DFT results

With r2SCAN+rVV10 shifted to the HSE06 gap, we obtain for orthorhombic Rb2Co3Se4 (space group Fmmm) a refractive index at long wavelengths of 2.61, an electronic permittivity of 6.84, a refractive index at 589 nm of 3.02, a birefringence at long wavelengths of 0.275, a birefringence at 589 nm of 0.477 and an onset of direct absorption at 1 per μm of 2.46 eV.